DFT results

Al3PAsSb (space group C222, #21), -1% uniaxial strain along [010] by GW (G0W0@r²SCAN) => computed smallest direct gap 1.800 eV
Zr3Ni2Ga (space group P4/mmm) by DFT (PBEsol) => resistivity–mean free path product in the basal plane 10.24 10⁻¹⁶ Ω m², ρλ along the c-axis 23.90 10⁻¹⁶ Ω m², ν (Hill average) 0.375, polycrystalline longitudinal sound velocity 4.905 km/s, polycrystalline transverse sound velocity 2.194 km/s, elastic-constant Debye temperature TD 288.5 K
Rb2LiIrBr6 (space group P-3m1) by DD-RSH-CAM => computed band gap Eg 4.97 eV
Na5CuO4 (space group C2/m) by DFT (PBEsol) => formation energy -1.13 eV atom⁻¹
SrCdF4 (space group I41/a, #88) by PET-MAD-S 1.6+D3(BJ) (machine-learned potential) (remark: doubtful) => stiffness matrix element C44 20.46 GPa, ν (Hill average) 0.379, polycrystalline longitudinal sound velocity 4.773 km/s, polycrystalline transverse sound velocity 2.111 km/s, elastic-constant Debye temperature TD 291.7 K
Be2CdZnTe4 (space group P3m1, #156) by GAM (remark: doubtful) => ⟨ε∞⟩ 8.006, directionally averaged long-wavelength refractive index 2.829
Mn3Mo (space group Immm) by DFT (PBEsol) => total magnetic moment per atom 0.81 μB/atom
Sr2YAgS4 (space group P2/m, #10), on the lattice of Sr2YAgSe4 by DFT-LDA => computed band gap Eg 1.13 eV
Ba2SrNAs (space group P4/mmm) by r2SCAN meta-GGA => formation energy -0.97 eV atom⁻¹
indium disilicate (In2Si2O7) (space group C2/m, #12) by DD-RSH-CAM => computed band gap Eg 6.80 eV
GaIn2BP4 (space group Pm) by rev-vdW-DF2 (remark: doubtful: it includes the strain energy of another functional's geometry) => formation energy -0.13 eV atom⁻¹
Ti2Co (space group I4/mcm, #140) by r2SCAN meta-GGA (remark: without LO-TO splitting) => ω_max(Γ) 295 1/cm